| Crystal | Functional | Remark | Result |
|---|---|---|---|
| O2_Se defect in free-standing single-layer 2H-WSe2 | rev-vdW-DF2 | a lower bound, as the guest's own compounds aren't counted; not checked against measurements | formation energy of the neutral defect under W-rich conditions, with μ_O referenced to O2 gas -3.08 eV; formation energy of the neutral defect under Se-rich conditions, with μ_O referenced to O2 gas -2.34 eV |
| CH3 on S's site in free-standing monolayer 2H-MoS2 | DFT-HSE06 | the same atoms are lower as another defect; a lower bound, as the guest's own compounds aren't counted; not checked against measurements | formation energy of the defect in its neutral state, Mo-rich, with C from graphite and H from H2 gas 1.54 eV; formation energy of the defect in its neutral state, S-rich, with C from graphite and H from H2 gas 3.00 eV |